DFT results

With PBE, we obtain for WTi3O8 (tungsten titanium oxide) (C2/m, monoclinic) a heat of formation of -2.73 eV per atom. With PET-OMat-S (machine-learned potential), we obtain for tantalum(IV) carbide (TaC) (P6_3/mmc, hexagonal) (relaxed from the NiAs structure type) a heat of formation of -0.30 eV per atom. Measurements on TaC (Fm-3m) find a formation enthalpy of -34.1 kcal/mol, or -0.739 eV/atom (298.15 K). Calculations on In5PAs2Sb2 (Cm, monoclinic) with PBEsol yield a heat of formation of -0.13 eV per atom. With PBEsol, we obtain for NaCl-type lanthanum monotelluride a heat of formation of -1.60 eV per atom. When it is measured, the formation enthalpy is -279.2 kJ/mol (298 K, Knudsen effusion mass spectrometry). With PET-MAD-S 1.6 (machine-learned potential), we obtain for B2NP (P-6m2, hexagonal) (remark: doubtful: it includes the strain energy of another functional's geometry) a heat of formation of 0.10 eV per atom. With PBE+D3(BJ), we obtain for AuCd (P63/mmc) a heat of formation of -0.09 eV per atom. Experiment gives AuCd (phase not stated) a formation enthalpy of -9.28 kcal/mol (298.15 K). Calculations on Ca2TiMoO6 (calcium titanium molybdenum oxide) (I4/m, tetragonal) with PBE yield a heat of formation of -2.75 eV per atom. With PBEsol, we obtain for AgLi3H8N4 (I-4, tetragonal) a heat of formation of -0.42 eV per atom. Calculations on Sn3S2Se4 (R3) with PET-MAD-S 1.6+D3(BJ) (machine-learned potential) yield a heat of formation of -0.48 eV per atom. Calculations on CaSnO2Se (Amm2, orthorhombic) with PBE yield a heat of formation of -1.43 eV per atom. With PW91, we obtain for NbTaCSi (P4/mmm, tetragonal) (remark: doubtful: it includes the strain energy of another functional's geometry) a heat of formation of 0.03 eV per atom. With optB88-vdW, we obtain for ZrPtS2Se2 (P3m1, trigonal) (remark: doubtful: it includes the strain energy of another functional's geometry) a heat of formation of -1.00 eV per atom. With r2SCAN, we obtain for double perovskite Sr2TiMoO6 (Fm-3m, cubic) a heat of formation of -3.03 eV per atom. Calculations on Pd6Li6Zn2SnGe (Fmm2, orthorhombic) with LDA yield a heat of formation of -0.46 eV per atom. Calculations on BaAl2Te4 (barium aluminum telluride) (I422, tetragonal) with PBEsol yield a heat of formation of -0.85 eV per atom. Calculations on the Ti-Ta-Nb-Ir compound TiTaNb2Ir8 (R3m, rhombohedral) with PBEsol yield a heat of formation of -0.26 eV per atom. With r2SCAN, we obtain for MoSn2 (I4/mmm) a heat of formation of 0.16 eV per atom. Calculations on MgCu3S3Se (Pm, monoclinic) with PET-MAD-S 1.6 (machine-learned potential) yield a heat of formation of -0.53 eV per atom. Calculations on SiGe2 (P-3m1, trigonal) with PET-OMAD-S (machine-learned potential) yield a heat of formation of 0.01 eV per atom. With PBEsol, we obtain for Mo2HfCN2 (P3m1, trigonal) a heat of formation of -0.68 eV per atom. With optB86b-vdW, we obtain for Sr2ZrRuO6 (strontium zirconium ruthenium oxide) (I4/m, tetragonal) (remark: doubtful: it includes the strain energy of another functional's geometry) a heat of formation of -2.81 eV per atom. With MACE-MPA-0 (machine-learned potential), we obtain for AsGaSe2Te (R3m, rhombohedral) (remark: doubtful: it includes the strain energy of another functional's geometry) a heat of formation of -0.19 eV per atom. With PBEsol, we obtain for cubic scandium dodecaboride a heat of formation of -0.22 eV per atom. With SevenNet-l3i5 (machine-learned potential), we obtain for Na3AgO3 (P42/mnm) a heat of formation of -0.99 eV per atom.